Calculated properties

[MACE-MPA-0 (machine-learned potential)] Pd3AgCa8 [P422]: volume = 28.9 Å³ per atom
[r²SCAN] CaMg2P2 [P-3m1], -2.4% uniaxial strain along [0001]: mean transverse strain = 0.445 %
[HSE06] ordered Na0.5Li1.5O [P-4m2]: mean electron effective mass = 0.56 electron masses
[LDA+U] MoMgTeO6 [P312] (remark: doubtful): mean electron effective mass = 4.33 electron masses